First-principles data

* Cu$_2$Te in C2/m, #12: vdW-DF3-opt2 theoretical band gap 0.00 eV; vs observed: Cu2Te (hexagonal): band gap = 1.1 eV (300 K, direct, uncertain)
* Co5Ni in Cmmm: DFT (PBEsol) ΔH$_f$ 0.01 eV per atom
* Mg$_2$HfZrRh$_2$Ga$_2$ in Fmm2, #42: hybrid DFT (HSE06) density of states within about 0.4 eV of the Fermi energy 0.346 states/eV per atom
* C$_6$H$_7$NSe$_3$ in P2$_1$/m, #11: DFT (LDA) (remark: doubtful: it includes the strain energy of another functional's geometry) ΔH$_f$ 0.10 eV per atom
* CsAlTe2 in Immm: DFT (r2SCAN) average volume per atom 42.8 Å3/atom
* Co$_3$PtPdNi$_7$ in Fmmm, #69: EAM (force field) average volume per atom 11.5 Å3/atom
* TiCuB in P-3m1, +1.5% biaxial strain in the (0001) plane: PET-MAD-S 1.6 (machine-learned potential) average volume per atom 11.8 Å3/atom
* CaSc2FeS6 in R-3: DFT (PBEsol) total magnetic moment per atom 0.19 Bohr magnetons per atom
* Zr$_8$V in I4/mmm, #139: hybrid DFT (HSE06) (remark: not the ground state; doubtful) theoretical band gap 0.00 eV
* ScAgV$_2$O$_7$ in C2, #5: MN12-SX theoretical lowest direct bandgap 3.725 eV
* Ir$_3$PtNi$_2$ in P3m1, #156: SevenNet-l3i5 (machine-learned potential) ΔH$_f$ 0.05 eV per atom
* AgCu in R-3m, #166: DFT (LDA) theoretical band gap 0.00 eV